Calculated properties

r2SCAN-D4/SMD//B3LYP-D4 gives the aqueous cleavage of the Zr-O bond of Zr(OH)3-OZr(OH)3 (a cluster model of ZrO2) by H3PO4 (6 further explicit waters, etchant at 1 mol/L, a path on which the metal first binds the new group) (remark: this method missed its lab check; the metal has fewer neighbors than in many solids, so may react far more easily than its film; the metal may hold too few waters; ωB97M-V's barriers on metals are below measured ones; forms with a further bridge, which can be much lower, were left out) an activation free energy at 25 °C (largest rise from the reactants or any earlier minimum, on or off the pathway) of 57.9 kJ mol⁻¹ and a decadic logarithm of the Eyring–Polanyi rate per bond in s⁻¹ at 25 °C with etchant at 1 mol dm⁻³ of 2.6. LC-ωPBE-D3(BJ)/SMD//B3LYP-D4 gives the aqueous cleavage of the Ga-N bond of [Ga(OH)3-NH2]⁻ (a cluster model of GaN in an alkali) by F⁻ (3 further explicit waters, etchant at 1 mol/L, a path on which the metal first binds the new group) (remark: this method missed its lab check; continuum solvation is poor at so high a charge; the metal has fewer neighbors than in many solids, so may react far more easily than its film; the metal may hold too few waters; ωB97M-V's barriers on metals are below measured ones) an activation free energy at 25 °C (largest rise from the reactants or any earlier minimum) of 54.1 kJ mol⁻¹ and a decadic logarithm of the Eyring–Polanyi rate per bond in s⁻¹ at 25 °C with etchant at 1 mol dm⁻³ of 3.3.